Calculated properties

With SCAN, we obtain for hcp cobalt a net magnetization of 1.75 μB per atom. In experiments on it, the saturation moment per atom is 1.7 μB (bulk).

With HSE06@PBE, we obtain for Ga<sub>2</sub>AlBN<sub>4</sub> [No. 156] (external pressure of 8 GPa) a calculated min. direct gap of 4.684 eV.

With GW (G0W0@PBE), we obtain for BAlNP [No. 160] ((0001)-plane biaxial strain: +2%, cell clamped out of plane) a calculated bandgap of 1.87 eV.

With MS2, we obtain for MnP-type nickel monosilicide (ε_[010] = -0.5%, uniaxial) a density of states N(E) averaged over approximately E<sub>F</sub> ± 0.2 eV of 0.248 states/eV per atom.

Calculations on Mn2AgTe4 [Fd-3m] with DFT-PBEsol yield a formation energy of -0.11 eV atom⁻¹.

With PET-MAD-S 1.6 (machine-learned potential), we obtain for ordered Ge<sub>2.5</sub>Si<sub>0.5</sub>N<sub>4</sub> [No. 216] a formation energy of -0.22 eV atom⁻¹.

Calculations on ordered In<sub>0.5</sub>Al<sub>0.5</sub>As<sub>0.5</sub>Sb<sub>0.5</sub> [No. 156] (-0.75% (10-10) biaxial strain) with SevenNet-0 (machine-learned potential) yield a total energy per atom referenced to zero strain of 0.773 meV/atom and a mean in-plane stress σ<sub>∥</sub> (positive = tensile) of -0.558 GPa.

Calculations on NiBrI [No. 160] ((0001)-plane biaxial strain: +4.5%, cell clamped out of plane) with vdW-DF-C09 yield a max. atomic spin moment m<sub>s</sub> of 1.302 μ_B.

With DFT-PBE, we obtain for K2PbBr6 [P4/mnc] a formation energy of -1.14 eV atom⁻¹.

With DFT (r2SCAN), we obtain for Hg<sub>3</sub>Zn<sub>3</sub>S<sub>5</sub>Te [No. 156] an atomic volume of 24.2 Å3/atom.

With TPSS, we obtain for ordered Mg<sub>0.25</sub>Cd<sub>0.5</sub>Hg<sub>0.25</sub>S [No. 8] (remark: doubtful: it includes the strain energy of another functional's geometry) a formation energy of -0.70 eV atom⁻¹.

Calculations on CoNi<sub>3</sub>Ge<sub>2</sub>Si<sub>2</sub> [No. 6] with DFT (LDA) (remark: doubtful: it includes the strain energy of another functional's geometry) yield a formation energy of -0.49 eV atom⁻¹.